Computed values

- short-circuited W(110)/Hf0.5Zr0.5O2(001)/W(110) capacitor with a polar Pca2_1 film, 8 cation planes thick, ordered alloy, bcc W strained to fit the film, abrupt single-domain model, polarization counted from cubic fluorite, with W in place of all the outermost cations and 1 O added for each outermost cation at its top interface, polarized toward the top interface, at the interface that the polarization points toward: r²SCAN+rVV10 (remark: not checked against measurements) areal density of contacts from the film's O to the electrode's W 24.0 per nm², shortest length of contacts from the film's O to the electrode's W 1.98 Å, mean length of contacts from the film's O to the electrode's W 2.17 Å, areal density of contacts from the film's W to the electrode's W 29.0 per nm², shortest length of contacts from the film's W to the electrode's W 2.72 Å, mean length of contacts from the film's W to the electrode's W 3.36 Å